Formula	Symmetry	Case	Functional	Remark	Result
LaZnSi	I41md, #109	-	HSE03	-	density of states within about 0.2 eV of the Fermi level 0.582 states/eV per atom
Ti4Si3Pt	Cmmm, #65	-	DFT-PBEsol	doubtful: it relaxed to a cell whose proportions differ from the given one's by over 8%	formation energy -0.7 eV/atom
LiNb3O8	Cm, #8	-	DFT-r2SCAN	-	lowest optical phonon at the zone centre (negative if imaginary) 72.40 cm⁻¹; mean electronic relative permittivity 4.518; long-wavelength refractive index (mean over directions) 2.126
Ti3Sb	Pm-3n	-	DFT-HSE06	-	density of states within about 0.2 eV of the Fermi level 1.303 states/eV per atom
V3GaO8	Cm, #8	-3.6% uniaxial strain along [010], other dimensions held	DFT-r2SCAN	-	calculated band gap 0.0 eV
GeN2	Pa-3, #205	on the lattice of SiN2	DFT-PBEsol	without LO-TO splitting	highest zone-center phonon 1167 cm-1
AgSnGaF6	P3, #143	-	rVV10	-	lowest optical phonon at the zone centre (negative if imaginary) 61.95 cm⁻¹
ordered Mg0.25Cd0.25Hg0.5Se	Pm, #6	-	DFT-HSE06	-	density 6.203 g/cm³; mean distance to the nearest neighbour 2.625 Å; lattice constant a 7.060 Å; lattice constant b 4.336 Å; lattice constant c 7.466 Å; β of the conventional cell 90.03 °
InSiCN	P3m1, #156	-	PET-OMat-S (machine-learned potential)	-	bulk modulus 157 GPa
Zr4ZnInN2	P-6m2	-	DFT-PBEsol	without LO-TO splitting	highest zone-center phonon 532 cm-1
LiSr2AgO4	P4/mmm, #123	+3% uniaxial strain along [001]	DFT-r2SCAN	-	volume 14 Å³/atom
W2NbIr	P42/mmc, #131	-	SevenNet-l3i5 (machine-learned potential)	-	formation energy -0.3 eV/atom